Calculated properties

- Mn9Cu3C2N (P-3m1): DFT (PBE) (remark: doubtful: it includes the strain energy of another functional's geometry) energy of mixing from Mn3CuN and Mn3CuC in the Pm-3m structure -4.846 meV/atom